Relaxed structures from a DFT study of Be on C's site next to a vacancy of C in C (Fd-3m)

They can include metastable forms and reference structures, such as a clean host or a free molecule. Learned potentials proposed many of the starting structures, and made any amorphous part.

A periodic cell (BeC254, charge -2, net moment 2 μB), relaxed in DD-r2SCAN (17.3% exact exchange):
255
Lattice="-7.0916 7.0916 7.0916 7.0916 -7.0916 7.0916 7.0916 7.0916 -7.0916" pbc="T T T"
C 6.206 6.207 -6.205
C 7.088 5.321 -5.319
C 6.203 4.433 -4.433
C 9.734 4.447 -4.428
C 7.089 3.547 -3.547
C 5.316 5.319 -3.547
C 9.749 2.671 -2.66
C 4.43 4.431 -2.661
C 7.97 4.439 -2.66
C 6.201 6.208 -2.659
C 4.431 7.978 -2.659
C 2.661 9.748 -2.659
C 3.544 1.772 -1.773
C 1.773 3.545 -1.769
C 5.318 3.542 -1.777
C 8.855 3.555 -1.776
C 3.545 5.319 -1.773
C 7.087 5.321 -1.775
C 5.316 7.092 -1.772
C 3.545 8.863 -1.772
C 1.774 10.634 -1.775
C 10.607 1.845 -1.744
C 2.66 0.886 -0.884
C 6.207 0.885 -0.887
C 0.9 2.655 -0.87
C 4.431 2.656 -0.888
C 7.977 2.661 -0.888
C 2.659 4.431 -0.887
C 6.202 4.427 -0.892
C 4.43 6.203 -0.888
C 2.656 7.977 -0.888
C 6.203 7.978 -0.883
C 4.431 9.75 -0.883
C 0.008 0.003 0.009
C 3.546 0 0.001
C 1.782 1.775 0.011
C 5.319 1.771 0
C 8.865 1.774 -0.001
C 0.002 3.549 0.006
C 3.547 3.542 -0.001
C 7.091 3.543 -0.002
C 1.772 5.319 0
C 5.32 5.309 -0.01
C 3.546 7.092 0.001
C 7.09 7.088 -0.001
C 1.762 8.867 -0.01
C 5.314 8.861 0.007
C 3.541 10.637 -0.001
C 2.659 -0.886 0.888
C 0.892 0.887 0.894
C 4.433 0.885 0.888
C 7.979 0.887 0.885
C 11.526 0.89 0.881
C -0.887 2.66 0.886
C 2.664 2.658 0.892
C 6.205 2.658 0.886
C 9.752 2.661 0.887
C 0.886 4.433 0.89
C 4.432 4.426 0.88
C 7.978 4.429 0.886
C -0.889 6.211 0.892
C 2.658 6.205 0.884
C 6.2 6.189 0.872
C 0.879 7.979 0.88
C 4.43 7.977 0.892
C 2.642 9.747 0.872
C 0.882 11.525 0.886
C 3.541 -1.772 1.774
C 1.774 0.002 1.777
C 5.318 -0.003 1.774
C 8.864 -0.002 1.77
C 12.409 0.002 1.771
C 0 1.774 1.775
C 3.549 1.773 1.777
C 7.091 1.771 1.773
C 10.638 1.772 1.771
C -1.772 3.547 1.775
C 1.774 3.546 1.776
C 5.319 3.545 1.772
C 8.866 3.543 1.773
C -0.001 5.321 1.776
C 3.548 5.31 1.764
C 7.094 5.313 1.77
C -1.774 7.096 1.777
C 1.763 7.095 1.764
C 5.331 7.071 1.762
C -0.002 8.866 1.772
C 3.524 8.878 1.762
C 1.766 10.641 1.77
C 4.432 6.205 2.648
C 6.22 7.902 2.644
C 2.658 7.979 2.648
C 4.355 9.766 2.644
C 0.881 -0.88 2.662
C 4.431 -0.889 2.661
C 7.975 -0.891 2.659
C 11.522 -0.886 2.657
C -0.889 0.889 2.66
C 2.661 0.887 2.663
C 6.204 0.885 2.659
C 9.751 0.885 2.657
C -2.658 2.658 2.66
C 0.886 2.66 2.661
C 4.433 2.659 2.661
C 7.978 2.658 2.659
C -0.887 4.433 2.661
C 2.66 4.432 2.658
C 6.205 4.433 2.659
C -2.66 6.208 2.663
C 0.885 6.207 2.658
C 7.992 6.189 2.664
C -0.887 7.98 2.661
C 0.886 9.752 2.659
C 10.634 -3.547 3.546
C 1.762 -1.763 3.544
C 5.314 -1.78 3.549
C 8.862 -1.774 3.549
C -0.005 0.004 3.546
C 3.545 0 3.547
C 7.09 -0.003 3.546
C 10.636 0 3.545
C -1.774 1.773 3.546
C 1.772 1.774 3.548
C 5.318 1.773 3.546
C 8.864 1.771 3.545
C -3.543 3.542 3.546
C 0 3.547 3.548
C 3.547 3.548 3.547
C 7.092 3.545 3.545
C -1.773 5.319 3.548
C 1.774 5.321 3.546
C 5.32 5.324 3.544
C -3.547 7.092 3.547
C 0.001 7.093 3.547
C 3.516 7.063 3.474
C 7.102 7.071 3.532
C -1.774 8.865 3.546
C 1.777 8.867 3.544
C 3.524 10.649 3.532
C 7.072 -3.565 3.572
Be 5.149 8.696 3.715
C 9.747 -4.434 4.433
C 4.43 -2.664 4.434
C 7.975 -2.661 4.433
C 2.656 -0.885 4.433
C 6.203 -0.889 4.433
C 9.749 -0.887 4.431
C 0.884 0.888 4.434
C 4.431 0.887 4.433
C 7.976 0.885 4.431
C -0.887 2.66 4.434
C 2.659 2.662 4.434
C 6.203 2.659 4.431
C -2.658 4.431 4.434
C 0.887 4.434 4.432
C 4.434 4.439 4.429
C 7.984 4.426 4.432
C -4.432 6.203 4.433
C -0.885 6.206 4.434
C 2.679 6.226 4.416
C 6.216 6.205 4.432
C -2.66 7.978 4.433
C 0.892 7.981 4.429
C -0.887 9.75 4.431
C 6.22 -4.417 4.509
C 7.102 -5.305 5.34
C 5.332 -3.534 5.34
C 3.546 -1.774 5.318
C 7.09 -1.772 5.323
C 1.772 0.001 5.319
C 5.316 0 5.318
C 8.863 0 5.318
C -0.002 1.774 5.322
C 3.545 1.774 5.319
C 7.087 1.773 5.315
C -1.773 3.545 5.322
C 1.773 3.549 5.321
C 5.317 3.548 5.317
C -3.546 5.319 5.319
C 0.002 5.32 5.321
C 3.554 5.334 5.31
C 7.1 5.31 5.316
C -1.773 7.092 5.319
C 1.787 7.101 5.31
C 5.39 7.063 5.348
C 0.001 8.864 5.317
C 6.216 -6.204 6.206
C 4.432 -4.42 6.206
C 2.658 -2.656 6.206
C 6.2 -2.644 6.221
C 0.884 -0.885 6.205
C 4.43 -0.885 6.207
C 7.976 -0.886 6.205
C 2.658 0.888 6.206
C 6.201 0.887 6.203
C 0.884 2.66 6.21
C 4.43 2.662 6.205
C 7.972 2.658 6.199
C -4.432 4.431 6.205
C -0.887 4.431 6.21
C 2.663 4.441 6.201
C 6.206 4.432 6.204
C -6.203 6.205 6.206
C -2.659 6.205 6.206
C 0.894 6.21 6.201
C 4.448 6.226 6.185
C 2.679 7.995 6.185
C 5.32 -5.317 7.087
C 3.548 -3.537 7.101
C 1.772 -1.772 7.092
C 5.32 -1.763 7.102
C 3.545 0.001 7.092
C 7.087 0.002 7.09
C 1.77 1.771 7.093
C 5.316 1.774 7.091
C -0.007 3.539 7.103
C 3.543 3.549 7.091
C 7.088 3.546 7.09
C -5.319 5.319 7.092
C -1.776 5.317 7.093
C 1.773 5.32 7.091
C 5.318 5.321 7.09
C 0.002 7.09 7.091
C 3.554 7.101 7.077
C 4.432 -2.652 7.985
C 2.659 -0.885 7.98
C 0.884 0.886 7.98
C 4.43 0.888 7.979
C -0.899 2.648 7.997
C 2.654 2.66 7.98
C 6.203 2.66 7.978
C -2.661 4.431 7.98
C 0.882 4.429 7.982
C 4.431 4.434 7.977
C -0.887 6.201 7.98
C 2.663 6.21 7.97
C 3.547 -1.771 8.869
C 1.773 -0.004 8.866
C -0.02 1.747 8.884
C 3.542 1.774 8.866
C -1.8 3.527 8.884
C 1.761 3.539 8.871
C 5.316 3.547 8.864
C -0.007 5.308 8.871
C 3.543 5.32 8.862
C 2.664 -2.664 9.753
C 2.655 0.886 9.753
C 0.866 2.648 9.763
C 4.429 2.66 9.751
C -0.899 4.413 9.763
C 2.654 4.431 9.751
C 1.782 -1.783 10.636
C 1.765 1.77 10.641
C 0.88 0.885 11.526
C 1.771 0.001 12.41

A periodic cell (BeC254), relaxed in r2SCAN:
255
Lattice="-7.1201 7.1201 7.1201 7.1201 -7.1201 7.1201 7.1201 7.1201 -7.1201" pbc="T T T"
C 6.231 6.232 -6.23
C 7.118 5.341 -5.339
C 6.227 4.451 -4.451
C 7.117 3.562 -3.561
C 10.664 3.565 -3.556
C 5.337 5.341 -3.561
C 9.784 2.685 -2.673
C 4.447 4.449 -2.672
C 8.002 4.457 -2.671
C 6.226 6.232 -2.67
C 4.448 8.009 -2.67
C 2.671 9.787 -2.67
C 7.121 1.78 -1.781
C 10.666 1.856 -1.767
C 1.779 3.558 -1.777
C 5.338 3.558 -1.782
C 8.887 3.571 -1.778
C 3.558 5.339 -1.781
C 7.115 5.343 -1.78
C 5.337 7.12 -1.78
C 3.559 8.898 -1.78
C 1.782 10.676 -1.78
C 2.671 0.889 -0.888
C 6.231 0.889 -0.89
C 0.901 2.672 -0.878
C 4.45 2.667 -0.892
C 8.009 2.672 -0.892
C 2.67 4.449 -0.891
C 6.228 4.447 -0.894
C 4.447 6.228 -0.892
C 2.667 8.009 -0.892
C 6.227 8.01 -0.888
C 4.449 9.788 -0.888
C 0.01 -0.002 0.012
C 3.561 -0.001 0.002
C 1.785 1.779 0.007
C 5.341 1.778 0
C 8.904 1.786 -0.005
C 0.001 3.562 0.004
C 3.56 3.556 -0.002
C 7.118 3.559 -0.001
C 1.778 5.339 -0.002
C 5.338 5.334 -0.006
C 3.557 7.118 -0.001
C 7.117 7.118 0.001
C 1.772 8.899 -0.006
C 5.335 8.896 0.006
C 3.557 10.678 0.001
C 2.67 -0.889 0.891
C 0.895 0.891 0.897
C 4.451 0.888 0.891
C 8.014 0.889 0.885
C 11.573 0.894 0.885
C -0.89 2.672 0.892
C 2.673 2.669 0.893
C 6.23 2.668 0.889
C 9.791 2.672 0.89
C 4.45 4.444 0.884
C 8.01 4.448 0.889
C 0.89 4.451 0.893
C -0.892 6.234 0.893
C 2.667 6.228 0.887
C 6.231 6.219 0.879
C 0.882 8.011 0.884
C 4.445 8.006 0.891
C 2.658 9.792 0.879
C 0.886 11.571 0.889
C 3.557 -1.78 1.783
C 1.782 0.001 1.785
C 5.34 -0.003 1.781
C 8.901 -0.001 1.775
C 12.459 0.002 1.779
C 0.001 1.781 1.783
C 3.562 1.779 1.783
C 7.121 1.779 1.778
C 10.681 1.78 1.779
C -1.78 3.562 1.783
C 1.78 3.559 1.781
C 5.34 3.558 1.779
C 8.9 3.559 1.781
C -0.002 5.341 1.781
C 3.557 5.328 1.769
C 7.121 5.337 1.779
C -1.782 7.123 1.783
C 1.767 7.118 1.769
C 5.336 7.105 1.776
C -0.003 8.902 1.779
C 3.544 8.897 1.776
C 1.776 10.682 1.779
C 2.658 -2.658 2.668
C 0.886 -0.886 2.671
C 4.449 -0.892 2.672
C 8.007 -0.895 2.669
C 11.568 -0.89 2.668
C -0.891 0.892 2.671
C 2.671 0.891 2.673
C 6.23 0.888 2.669
C 9.789 0.889 2.668
C -2.67 2.67 2.671
C 0.89 2.671 2.672
C 4.45 2.67 2.671
C 8.01 2.668 2.669
C 6.23 4.448 2.669
C -0.89 4.451 2.672
C 2.671 4.45 2.668
C -2.67 6.232 2.673
C 0.889 6.232 2.668
C 4.452 6.226 2.655
C 6.241 7.934 2.658
C -0.891 8.012 2.671
C 2.664 8.013 2.655
C 0.887 9.792 2.669
C 4.373 9.803 2.658
C 3.546 7.108 3.485
C 10.676 -3.56 3.559
C 1.772 -1.774 3.562
C 5.335 -1.785 3.564
C 8.894 -1.785 3.56
C -0.003 0.003 3.561
C 3.559 0 3.562
C 7.118 -0.003 3.559
C 10.678 -0.001 3.558
C -1.781 1.781 3.561
C 1.78 1.782 3.563
C 5.339 1.78 3.56
C 8.9 1.778 3.559
C -3.558 3.558 3.561
C 0.001 3.562 3.562
C 3.561 3.562 3.56
C 7.121 3.558 3.559
C -1.78 5.341 3.563
C 1.784 5.345 3.555
C 5.343 5.34 3.557
C -3.561 7.12 3.562
C 0.001 7.122 3.56
C 7.123 7.105 3.564
C -1.782 8.901 3.56
C 1.779 8.904 3.557
Be 4.894 8.455 4.005
C 9.786 -0.892 4.449
C 8.008 0.888 4.448
C 6.229 2.67 4.449
C 8.015 4.444 4.449
C 4.453 4.455 4.447
C 6.244 6.226 4.447
C 2.698 6.259 4.434
C 0.894 8.014 4.447
C -0.891 9.79 4.449
C 9.787 -4.452 4.451
C 6.241 -4.438 4.526
C 4.445 -2.67 4.454
C 8.004 -2.675 4.456
C 2.667 -0.888 4.452
C 6.227 -0.892 4.451
C 0.888 0.892 4.452
C 4.448 0.89 4.451
C -0.89 2.671 4.453
C 2.669 2.673 4.452
C -2.669 4.449 4.452
C 0.894 4.455 4.451
C -4.449 6.228 4.452
C -0.889 6.23 4.452
C -2.671 8.009 4.451
C 3.557 -1.778 5.342
C 7.117 -1.78 5.343
C 1.778 0.002 5.342
C 5.337 0 5.34
C 8.898 -0.001 5.339
C -0.002 1.781 5.343
C 3.558 1.782 5.342
C 7.117 1.779 5.338
C -1.78 3.56 5.343
C 1.781 3.565 5.342
C 5.339 3.562 5.339
C -3.559 5.339 5.342
C 0.004 5.342 5.342
C 7.13 5.328 5.343
C 3.571 5.356 5.328
C -5.34 7.118 5.342
C -1.779 7.119 5.342
C 1.795 7.132 5.328
C -3.561 8.898 5.34
C 7.123 -5.343 5.356
C 5.336 -3.556 5.356
C 5.415 7.108 5.353
C 6.244 -6.227 6.235
C 4.452 -4.435 6.235
C 2.667 -2.667 6.232
C 6.231 -2.658 6.242
C 0.888 -0.889 6.23
C 4.447 -0.888 6.232
C 8.008 -0.889 6.23
C 2.666 0.891 6.233
C 6.226 0.891 6.228
C 0.887 2.671 6.236
C 4.447 2.673 6.23
C 8.006 2.669 6.226
C -4.45 4.449 6.23
C -0.89 4.448 6.236
C 2.674 4.46 6.225
C 6.231 4.45 6.228
C -6.228 6.228 6.232
C -2.67 6.228 6.233
C 0.899 6.235 6.225
C 4.466 6.259 6.202
C 2.698 8.027 6.202
C 5.343 -5.336 7.12
C 3.557 -3.549 7.132
C 1.778 -1.778 7.122
C 5.338 -1.774 7.127
C 3.558 0.002 7.122
C 7.115 0.001 7.118
C 1.774 1.781 7.126
C 5.337 1.782 7.12
C -0.006 3.555 7.131
C 3.558 3.565 7.118
C 7.118 3.559 7.12
C -5.339 5.339 7.122
C -1.78 5.335 7.126
C 1.782 5.343 7.118
C 5.345 5.345 7.115
C 0.004 7.119 7.118
C 3.571 7.132 7.104
C 4.45 -2.664 8.017
C 2.67 -0.889 8.011
C 0.884 0.884 8.016
C 4.447 0.892 8.011
C -0.904 2.658 8.027
C 2.664 2.671 8.013
C 6.227 2.671 8.009
C -2.677 4.445 8.016
C 0.886 4.447 8.014
C 4.448 4.455 8.006
C -0.89 6.225 8.013
C 2.674 6.235 8
C 3.56 -1.777 8.905
C 1.779 -0.002 8.903
C -0.03 1.763 8.929
C 3.556 1.781 8.901
C -1.798 3.531 8.929
C 1.768 3.555 8.906
C 5.338 3.562 8.898
C -0.006 5.33 8.906
C 3.558 5.342 8.896
C 2.673 -2.673 9.791
C 0.901 -0.901 9.789
C 2.667 0.89 9.792
C 0.873 2.658 9.803
C 4.447 2.671 9.789
C -0.904 4.434 9.803
C 2.664 4.448 9.789
C 1.785 -1.787 10.682
C 1.774 1.776 10.684
C -0.03 3.531 10.697
C 0.889 0.886 11.574

A periodic cell (BeC254, charge -2, net moment 2 μB), relaxed in r2SCAN:
255
Lattice="-7.1201 7.1201 7.1201 7.1201 -7.1201 7.1201 7.1201 7.1201 -7.1201" pbc="T T T"
C 6.231 6.232 -6.23
C 7.117 5.342 -5.34
C 6.228 4.451 -4.451
C 9.774 4.465 -4.446
C 7.118 3.561 -3.561
C 5.337 5.341 -3.561
C 9.789 2.682 -2.669
C 4.447 4.449 -2.672
C 8.002 4.458 -2.67
C 6.226 6.233 -2.67
C 4.449 8.01 -2.67
C 2.672 9.787 -2.67
C 10.652 1.855 -1.752
C 1.78 3.559 -1.776
C 5.339 3.557 -1.784
C 8.89 3.57 -1.783
C 3.559 5.34 -1.781
C 7.115 5.342 -1.782
C 5.338 7.121 -1.779
C 3.56 8.899 -1.779
C 1.781 10.676 -1.782
C 2.671 0.889 -0.888
C 6.232 0.889 -0.89
C 0.904 2.666 -0.874
C 4.449 2.667 -0.892
C 8.009 2.672 -0.892
C 2.67 4.449 -0.891
C 6.227 4.445 -0.896
C 4.448 6.228 -0.892
C 2.667 8.009 -0.892
C 6.227 8.01 -0.887
C 4.449 9.789 -0.887
C 0.009 0.003 0.01
C 3.56 0 0.001
C 1.789 1.782 0.011
C 5.341 1.778 0
C 8.901 1.781 -0.002
C 0.002 3.563 0.006
C 3.561 3.556 -0.002
C 7.119 3.558 -0.002
C 1.779 5.34 -0.001
C 5.341 5.33 -0.01
C 3.56 7.121 0.001
C 7.118 7.116 -0.001
C 1.769 8.902 -0.01
C 5.336 8.897 0.008
C 3.555 10.679 -0.001
C 2.67 -0.889 0.892
C 0.896 0.891 0.897
C 4.451 0.888 0.891
C 8.011 0.891 0.888
C 11.573 0.894 0.884
C -0.89 2.671 0.89
C 2.675 2.668 0.895
C 6.23 2.669 0.89
C 9.791 2.672 0.89
C 4.449 4.443 0.883
C 8.01 4.447 0.889
C 0.89 4.451 0.893
C -0.893 6.236 0.895
C 2.668 6.229 0.887
C 6.225 6.215 0.876
C 0.882 8.011 0.883
C 4.447 8.009 0.895
C 2.653 9.786 0.876
C 0.886 11.571 0.889
C 3.555 -1.779 1.781
C 1.781 0.003 1.784
C 5.34 -0.003 1.781
C 8.9 -0.001 1.777
C 12.459 0.002 1.778
C 0 1.782 1.782
C 3.563 1.78 1.784
C 7.12 1.778 1.779
C 10.681 1.78 1.778
C -1.78 3.561 1.782
C 1.781 3.56 1.783
C 5.341 3.559 1.779
C 8.901 3.558 1.78
C -0.001 5.342 1.783
C 3.562 5.331 1.77
C 7.122 5.334 1.777
C -1.781 7.124 1.784
C 1.77 7.123 1.77
C 5.353 7.099 1.77
C -0.002 8.902 1.779
C 3.538 8.914 1.77
C 1.773 10.684 1.777
C 0.884 -0.884 2.672
C 4.449 -0.893 2.672
C 8.007 -0.895 2.669
C 11.568 -0.889 2.668
C -0.892 0.892 2.67
C 2.672 0.89 2.674
C 6.229 0.888 2.67
C 9.79 0.889 2.668
C -2.669 2.669 2.67
C 0.89 2.671 2.672
C 4.451 2.67 2.671
C 8.01 2.669 2.67
C -0.89 4.451 2.672
C 2.671 4.45 2.668
C 6.23 4.451 2.67
C -2.671 6.233 2.674
C 0.889 6.232 2.668
C 4.449 6.23 2.658
C 8.024 6.215 2.674
C 6.242 7.934 2.658
C -0.891 8.012 2.671
C 2.669 8.01 2.658
C 0.89 9.791 2.67
C 4.373 9.803 2.658
C 3.532 7.093 3.485
C 7.13 7.099 3.547
C 3.538 10.691 3.547
C 7.098 -3.581 3.587
C 10.676 -3.561 3.56
C 1.769 -1.77 3.558
C 5.336 -1.787 3.564
C 8.897 -1.782 3.563
C -0.005 0.004 3.56
C 3.56 0 3.562
C 7.118 -0.003 3.56
C 10.679 0 3.559
C -1.781 1.781 3.561
C 1.78 1.782 3.562
C 5.339 1.78 3.56
C 8.9 1.778 3.559
C -3.557 3.557 3.56
C 0 3.561 3.562
C 3.561 3.563 3.561
C 7.12 3.559 3.559
C -1.779 5.341 3.562
C 1.781 5.342 3.559
C 5.341 5.346 3.558
C -3.561 7.121 3.562
C 0.002 7.122 3.561
C -1.781 8.901 3.56
C 1.784 8.902 3.558
Be 5.152 8.713 3.748
C 9.788 -0.891 4.448
C 8.008 0.888 4.448
C 6.228 2.67 4.448
C 8.016 4.443 4.45
C 0.891 4.452 4.45
C 4.452 4.457 4.447
C 2.692 6.253 4.432
C 0.896 8.014 4.447
C -0.891 9.789 4.448
C 9.786 -4.452 4.451
C 6.242 -4.437 4.527
C 4.447 -2.675 4.452
C 8.007 -2.672 4.451
C 2.667 -0.888 4.451
C 6.227 -0.893 4.451
C 0.888 0.892 4.452
C 4.449 0.89 4.451
C -0.891 2.671 4.452
C 2.67 2.673 4.451
C -2.669 4.449 4.452
C -4.449 6.228 4.451
C -0.888 6.231 4.451
C 6.241 6.23 4.451
C -2.671 8.01 4.451
C 3.56 -1.781 5.34
C 7.118 -1.779 5.344
C 1.779 0.001 5.341
C 5.338 0 5.34
C 8.899 0 5.339
C -0.002 1.781 5.343
C 3.559 1.781 5.341
C 7.116 1.78 5.336
C -1.78 3.559 5.343
C 1.78 3.564 5.342
C 5.339 3.563 5.339
C -3.56 5.34 5.341
C 0.003 5.341 5.342
C 7.129 5.331 5.337
C 3.57 5.357 5.33
C -1.78 7.12 5.341
C 1.795 7.131 5.33
C -3.561 8.899 5.34
C 0.002 8.9 5.339
C 7.13 -5.326 5.361
C 5.353 -3.549 5.361
C 5.414 7.093 5.368
C 6.241 -6.23 6.231
C 4.449 -4.438 6.231
C 2.668 -2.667 6.231
C 6.225 -2.655 6.246
C 0.888 -0.889 6.23
C 4.448 -0.888 6.232
C 8.008 -0.889 6.229
C 2.668 0.892 6.231
C 6.226 0.89 6.228
C 0.887 2.671 6.235
C 4.448 2.673 6.23
C 8.004 2.668 6.224
C -4.45 4.449 6.23
C -0.89 4.449 6.235
C 2.674 4.46 6.225
C 6.231 4.45 6.229
C -6.228 6.229 6.231
C -2.669 6.23 6.231
C 0.899 6.235 6.225
C 4.468 6.253 6.207
C 2.692 8.029 6.207
C 5.341 -5.338 7.115
C 3.562 -3.55 7.13
C 1.779 -1.779 7.12
C 5.341 -1.77 7.131
C 3.559 0.001 7.121
C 7.115 0.003 7.118
C 1.777 1.778 7.122
C 5.337 1.782 7.12
C -0.008 3.554 7.132
C 3.557 3.564 7.119
C 7.117 3.56 7.118
C -5.34 5.34 7.12
C -1.783 5.338 7.122
C 1.781 5.342 7.118
C 5.34 5.342 7.118
C 0.003 7.119 7.119
C 3.57 7.131 7.104
C 4.449 -2.662 8.017
C 2.67 -0.889 8.012
C 0.886 0.889 8.013
C 4.447 0.892 8.011
C -0.903 2.658 8.03
C 2.664 2.671 8.012
C 6.228 2.671 8.01
C -2.672 4.448 8.013
C 0.885 4.447 8.014
C 4.449 4.452 8.008
C -0.89 6.225 8.012
C 2.674 6.235 8.001
C 3.561 -1.778 8.904
C 1.78 -0.004 8.901
C -0.022 1.753 8.921
C 3.556 1.781 8.901
C -1.808 3.539 8.921
C 1.768 3.554 8.907
C 5.337 3.561 8.9
C -0.008 5.329 8.907
C 3.557 5.341 8.897
C 2.675 -2.675 9.792
C 2.666 0.89 9.792
C 0.869 2.658 9.802
C 4.447 2.671 9.79
C -0.903 4.43 9.802
C 2.664 4.449 9.79
C 1.789 -1.79 10.678
C 1.772 1.777 10.684
C 0.884 0.889 11.572
C 1.778 0.001 12.46
